Simulation summary

According to transition-state theory on HSE06-D3(BJ)//r²SCAN+rVV10, the reaction O-H* + Hf(OiPr)4 → O-Hf(OiPr)3* + iPrOH (Hf(OiPr)4 = tetraisopropoxohafnium) on amorphous HfO2 with 6.7 OH per nm² (2.39 nm² cell, gas at 10 Pa) (remark: r2SCAN+rVV10 missed its lab check on sticking probabilities; one patch of a glass that a learned potential made) has a log10 of the net rate per site in s⁻¹ at 150 °C, ignoring competing reactions of 0.0, a log10 of the net rate per site in s⁻¹ at 250 °C, ignoring competing reactions of 3.2, a log10 of the net rate per site in s⁻¹ at 350 °C, ignoring competing reactions of 4.0 and a log10 of the net rate per site in s⁻¹ at 450 °C, ignoring competing reactions of 4.0.